NbW4Mo (100) surface [C2/m, monoclinic], 7.8 Å thick film
functional: SG4
DOS within ~0.2 eV of EF: 0.833 states/eV per atom

LaRh2P2 (100) surface [I4/mmm, tetragonal], 6.2 Å thick film
functional: r2SCAN
DOS within ~0.2 eV of EF: 0.743 states/eV per atom

TaRhP (010) surface [Pnma, orthorhombic], 3.7 Å thick film
functional: PBEsol
DOS within ~0.2 eV of EF: 0.705 states/eV per atom

Au3Cu7 [C2/m], (100) surface, 13.3 Å film
functional: r2SCAN
remark: doubtful
DOS within ~0.2 eV of EF: 0.250 states/eV per atom

Nb2Mo2CN3 [P2/m, monoclinic]
functional: PBEsol
DOS within ~0.2 eV of EF: 0.272 states/eV per atom
G_VRH: 208.9 GPa
Young's modulus E in the Hill approximation: 524.2 GPa
νH: 0.254
polycrystalline longitudinal sound velocity: 8.482 km/s
transverse wave speed cT in a polycrystalline solid: 4.868 km/s

dihafnium silicide (Hf2Si), thin (10-10)-oriented layer, ca. 12 Å thick, outermost hafnium exchanged for tantalum
functional: r2SCAN
DOS within ~0.2 eV of EF: 0.748 states/eV per atom

NbW4Mo5 [P4/mmm], (101) surface, 9.3 Å film
functional: AM05
DOS within ~0.2 eV of EF: 0.815 states/eV per atom

NiSnSb2 (11-20) surface [P3m1, trigonal], 4.1 Å thick film
functional: PBEsol
DOS within ~0.2 eV of EF: 0.750 states/eV per atom

Sc2HfGe2 (100) surface [P4/mbm, tetragonal], 10.7 Å thick film
functional: r2SCAN
DOS within ~0.2 eV of EF: 1.136 states/eV per atom

Mg6CuZn (100) surface [I4/mmm, tetragonal], 6.6 Å thick film
functional: HSE06
DOS within ~0.2 eV of EF: 0.369 states/eV per atom

Co4NiIn5 (110) surface [P4/mmm, tetragonal], 8.7 Å thick film
functional: HSE06
DOS within ~0.2 eV of EF: 0.229 states/eV per atom
degree of spin polarisation around EF: 6.06 %
max. atomic spin moment ms: 1.902 Bohr magnetons

WReS4 [Pmmn, orthorhombic], atomically thin sheet, 1 ML
functional: rVV10
DOS within ~0.2 eV of EF: 0.528 states/eV per atom

AuCu3-type Pu3Ga (311) surface, 5.4 Å thick film
functional: PBEsol+SOC
remark: not the ground state
DOS within ~0.2 eV of EF: 3.795 states/eV per atom
max. atomic spin moment ms: 5.100 Bohr magnetons
maximum magnitude of the site-projected orbital moment: 2.476 Bohr magnetons

MgPt2Al [P4/mmm, tetragonal]
functional: optB88-vdW
DOS within ~0.2 eV of EF: 0.284 states/eV per atom
⟨vF⟩: 7.053 10⁵ m/s

Ag3Cu7 (110) surface [P4/mmm, tetragonal], 8.0 Å thick film
functional: HSE12s
DOS within ~0.2 eV of EF: 0.242 states/eV per atom

CaPd4Ga2Al [R-3m], (10-10) surface, 6.2 Å film
functional: AM05
DOS within ~0.2 eV of EF: 0.509 states/eV per atom

Pb2HfRuO6 (100) surface [I4/m, tetragonal], 11.3 Å thick film
functional: TM
remark: doubtful: the cell may not be fully relaxed
DOS within ~0.2 eV of EF: 0.207 states/eV per atom
degree of spin polarisation around EF: -97.77 %

TiCu3Al2 (10-10) surface [P6_3/mmc, hexagonal], 7.1 Å thick film
functional: PBEsol
DOS within ~0.2 eV of EF: 0.686 states/eV per atom

NbW (111) surface [Fd-3m, cubic], 18.5 Å thick film
functional: r2SCAN
DOS within ~0.2 eV of EF: 0.745 states/eV per atom

Zr3Fe2Cu (110) surface [P4/mmm, tetragonal], 8.8 Å thick film
functional: PBEsol
DOS within ~0.2 eV of EF: 0.856 states/eV per atom

TaV2Fe3 (101) surface [P4/mmm, tetragonal], 10.7 Å thick film
functional: HSE06
DOS within ~0.2 eV of EF: 0.274 states/eV per atom

NiAu2In, thin (100)-oriented layer, ~8 Å slab cut parallel to {110} of the tetragonal parent structure, with Al occupying the outermost In sites
functional: vdW-DF-C09
remark: doubtful
DOS within ~0.2 eV of EF: 0.472 states/eV per atom

V2CoNiSi2 [R-3m], (11-20) surface, 3.8 Å film
functional: PBEsol
DOS within ~0.2 eV of EF: 0.998 states/eV per atom
degree of spin polarisation around EF: -15.92 %
max. atomic spin moment ms: 1.220 Bohr magnetons

Hf3Se2 [I4/mmm, tetragonal]
functional: HSE06+D3(BJ)
DOS within ~0.2 eV of EF: 0.248 states/eV per atom

Zr2AsN (110) surface [P4/mmm, tetragonal], 5.0 Å thick film
functional: PBEsol
DOS within ~0.2 eV of EF: 0.520 states/eV per atom

Ti3Se4 [C2/m], (110) surface, 10.0 Å film
functional: r2SCAN
DOS within ~0.2 eV of EF: 0.600 states/eV per atom

SrCa5Zn4 [P4/mmm]
functional: PBEsol
DOS within ~0.2 eV of EF: 0.803 states/eV per atom

Ti2Rh6B (111) surface [Fm-3m, cubic], 13.5 Å thick film
functional: BLYP
DOS within ~0.2 eV of EF: 0.833 states/eV per atom

AuAg3 (001) surface [Cmcm, orthorhombic], 9.4 Å thick film
functional: r2SCAN
DOS within ~0.2 eV of EF: 0.241 states/eV per atom

Ti4In3 (10-10) surface [P6_3/m, hexagonal], 13.8 Å thick film
functional: PBEsol
DOS within ~0.2 eV of EF: 1.292 states/eV per atom

Sc2PtPdGa4 (010) surface [Amm2, orthorhombic], 4.2 Å thick film
functional: PBEsol
DOS within ~0.2 eV of EF: 0.723 states/eV per atom

Rh3Ni4 [I4/mmm, tetragonal]
functional: r2SCAN
DOS within ~0.2 eV of EF: 1.010 states/eV per atom
degree of spin polarisation around EF: -43.93 %
max. atomic spin moment ms: 0.938 Bohr magnetons